{"compound": "an isolated pair of neutral Kr and Au atoms", "system": "lowest electronic state found, positive if the Au end is positive", "method": "scalar-relativistic r2SCAN", "dipole moment at a separation of 1.4 Å [D]": -2.12, "dipole moment at a separation of 1.5 Å [D]": -2.29, "dipole moment at a separation of 1.6 Å [D]": -2.47, "dipole moment at a separation of 1.8 Å [D]": -2.74, "dipole moment at a separation of 2 Å [D]": -2.81, "dipole moment at a separation of 2.2 Å [D]": -2.68}